crystal & symmetry & method & result \\
\hline
MnS$_{6}$Br$_{2}$ & C2/m, no. 12 & r2SCAN+rVV10 & hole density of states mass 4.5 m_e; effective density of valence states at 300 K 2.4e+20 per cm³; distance to the next valence band of its spin 0.00 eV \\
Bi$_{2}$TeSI$_{2}$ & Pm, no. 6 & r2SCAN+rVV10 & hole density of states mass 4.3 m_e; effective density of valence states at 300 K 2.2e+20 per cm³; distance to the next valence band 0.24 eV \\